Computed values

At the RPBE level, a single W vacancy at the bcc-W(310) surface (unreconstructed surface, larger 156-site supercell) (remark: the same calculation in r2SCAN missed its lab check on pure metals' adatoms) shows a migration barrier (along [001]) of 1.96 eV and a migration barrier (across [001]) of 2.58 eV.